We ran rigid-ion Morse (force field) on a (110)-oriented rock-salt MgO surface (7.5 Å film) and found that its γ_surf is 2.02 J m⁻². Experimentally, MgO (Fm-3m) has a surface energy of 1.2 J/m² (298 K). When B2Te5 (space group I4/m) is calculated with GGA-PBE, the V/N is 28.0 Å3/atom. We ran GGA-PBEsol on a (010)-oriented rhombohedral Cd5SeTe4 surface (space group R3m) (4.6 Å film) and found that its IP is 5.52 eV. When monoclinic Sb4Se3Te3 (space group C2/m) is calculated with GGA-PBE, the G_VRH is 11.55 GPa, the E_Hill is 28.09 GPa, the isotropic Poisson ratio (VRH) is 0.216, the polycrystalline longitudinal sound velocity is 2.355 km s⁻¹, the polycrystalline shear wave velocity is 1.418 km s⁻¹ and the Debye temperature derived from elastic moduli is 147.1 K. We ran GGA-PBEsol on a (010)-oriented monoclinic TiPtSi2 surface (space group P21/m) (7.4 Å film) and found that its γ_surf is 1.93 J m⁻². We ran r²SCAN on a Co_Au center (site 1 of 2) in orthorhombic Cs4AgAu3O4 (space group Fmm2) (1 in 9) and found that its substitution energy is -0.07 eV. When a (110)-oriented thortveitite-type Y2Si2O7 surface (10.7 Å film) is calculated with GGA-PBEsol, the conduction band minimum below the vacuum level is 2.10 eV. We ran PBE+D3(BJ) on the (11-20) surface of InGaNAs (space group R3m) (5.6 Å film) and found that its IP is 4.69 eV.